Computed values

| formula | case | method | remark | result |
|---|---|---|---|---|
| substitutional B at the Ti site 1.0 Å below the Si-terminated C54-TiSi2(111) surface | lattice parameters a < b < c, B moves off the lattice site on relaxation | r2SCAN+rVV10 on rescaled rev-vdW-DF2 geometries | the same calculation in rev-vdW-DF2 missed its lab check on pure metals; the clean surface is partly reconstructed; a host atom moved far off its site | E_form(B_Ti) with respect to BH3(g) − 3/2 H2(g) and solid Ti 2.25 eV |
| substitutional S atom in the top layer of Cu(111) | - | RPBE on rescaled rev-vdW-DF2 geometries | the same calculation in rev-vdW-DF2 missed its lab check on pure metals | E_f(S_Cu) referenced to H2S(g) − H2(g) and solid Cu -0.15 eV; impurity segregation energy, E(this site) − E(same site type 4.1 Å deep) -1.25 eV |
| one S atom filling a single Ru vacancy 1.3 Å beneath the Al-terminated (100) facet of RuAl | - | r2SCAN+rVV10 on rescaled rev-vdW-DF2 geometries | the same calculation in rev-vdW-DF2 missed its lab check on pure metals; metastable, as the impurity lies over 1 eV lower away from the site | E_f(S_Ru) referenced to H2S(g) − H2(g) and solid Ru 2.15 eV; impurity segregation energy, E(this site) − E(same site type 4.3 Å deep) 0.48 eV |
| one S atom filling a single Si vacancy in the top atomic layer of the Si-terminated (111) facet of CoSi2 | - | RPBE on rescaled rev-vdW-DF2 geometries | the same calculation in rev-vdW-DF2 missed its lab check on pure metals; the thin clean slab is slightly more stable with its upper planes slid | E_f(S_Si) referenced to H2S(g) − H2(g) and solid Si -0.38 eV; impurity segregation energy, E(this site) − E(same site type 6.1 Å deep) -1.80 eV |